When Bi2S2Se (R-3m) (+1.6% uniaxial strain along [1-100]) is calculated with rVV10, the softest optical mode frequency at q = 0 (negative if unstable) is 40.70 cm⁻¹.
We ran PET-OMat-S (machine-learned potential) on Pt3Rh intermetallic (Pm-3m) (with the lattice vectors of Mn3Rh) and found that its softest optical mode frequency at q = 0 (negative if unstable) is 178.6 cm⁻¹.
When Ge4SSe4Sn (R3m) (+2.25% axial strain along [1-100] at fixed cross-section) is calculated with PBEsol, the softest optical mode frequency at q = 0 (negative if unstable) is 39.38 cm⁻¹.
We ran r2SCAN on double perovskite Ba2O6ScTa and found that its softest optical mode frequency at q = 0 (negative if unstable) is 112.5 cm⁻¹.
We ran PBEsol on SrAlGa4 (P6/mmm) and found that its softest optical mode frequency at q = 0 (negative if unstable) is 60.15 cm⁻¹, its ρ_ph(300 K) in the ab plane is 13.73 uOhm cm, its phonon-limited electrical resistivity ρ_c at 300 K is 43.97 uOhm cm, its electron-phonon mass enhancement parameter λ is 0.742 and its mean free path of electrons at 300 K is 6.550 nm.
When Sr2AlAu intermetallic (Amm2) is calculated with PBEsol, the softest optical mode frequency at q = 0 (negative if unstable) is 58.11 cm⁻¹, the electron-phonon mass enhancement parameter λ is 0.440 and the mean free path of electrons at 300 K is 5.178 nm.
When ScCo2Hf intermetallic (Fm-3m) is calculated with PET-OMat-S (machine-learned potential), the softest optical mode frequency at q = 0 (negative if unstable) is 157.4 cm⁻¹.
We ran HSE06 on VIrSb (F-43m) (at 2.5 GPa) (remark: doubtful: the cells may be in different spin or electronic states, so their differences needn't come from the stated change) and found that its softest optical mode frequency at q = 0 (negative if unstable) is 150.7 cm⁻¹.